Compound; Symmetry; Functional; Remark; Calculated band gap [eV]; experiment
NdAuO3; Pbcm; HSE; 4f levels left out; 3.59; -
Sc12NiIn3; P4/mmm; r²SCAN; -; 0.00; -
trigonal CdMn2Cl6; P-31m, No. 162; HSE; -; 4.75; -
tetragonal CaPd4Al8; I4/mmm, No. 139; r²SCAN; -; 0.00; -
orthorhombic Sr6PS4; Cmcm, No. 63; HSE; -; 0.22; -
monoclinic C14H12O10Pb2S2; P21/c, No. 14; HSE; -; 3.84; -
CsRb2TcCl8; P2/m; HSE; -; 1.81; -
triclinic Cs2As2O5; P1, No. 1; HSE; -; 5.29; -
orthorhombic cobalt phosphosulphide; Pmn21, No. 31; HSE; -; 1.17; CoPS (pyrite-type derivative, tetragonal): band gap 0.4 eV (298 K)
NiSCl; Pmmn; HSE; -; 0.22; -
hexagonal ordered CaZnGe0.5Si0.5; P-6m2, No. 187; HSE; -; 0.00; -
monoclinic NaClF6; C2/m, No. 12; HSE; -; 4.60; -
orthorhombic BaAc3Fe4O12; Amm2, No. 38; HSE; -; 0.00; -
InTa7O19; P-6c2; HSE; -; 3.65; -
triclinic Na3UCl7; P1, No. 1; r²SCAN+U; -; 1.76; -
augelite Al2(PO4)(OH)3; -; HSE; -; 7.40; -